Simulation summary

Crystal  Symmetry  Case  Functional  Remark  Result
tetragonal Sr2GeO4  I4/mmm, No. 139  -  HSE  -  volume 13.0 Å³/atom
cubic Mg2NbIr  F-43m, No. 216  (110) facet, 13.5 Å thick  PET-OMat-S (machine-learned potential)  -  surface energy σ 1.49 J/m²
orthorhombic Nb13W3  Amm2, No. 38  neutral v_Nb defect (site 6 of 7), supercell size: 32 atoms, chemical potential limit: Nb-rich  r²SCAN  -  E_form 3.03 eV
monoclinic VTeSe4  C2/m, No. 12  -  rVV10  -  net spin moment 0.18 μB/atom
trigonal Co2Ga2Ge  P-3m1, No. 164  (10-10) facet, 3.4 Å thick  HSE  doubtful  work function φ 4.37 eV
SrPdP  P213  In substituting for Pd, 1 in 8  DFT-LDA  doubtful: it includes the strain energy of another functional's geometry  substitution energy 1.82 eV
Z-phase NbCrN  -  neutral N_Cr defect, 24-site supercell, all Δμ = 0 relative to the elemental phases  r²SCAN  -  E_form 1.77 eV
tetragonal Ta2Sn  I4/mmm, No. 139  (110) facet, 10.0 Å thick  GGA-PBEsol  -  density of electronic states g(E) within roughly 0.2 eV on either side of the Fermi level 1.168 states/eV per atom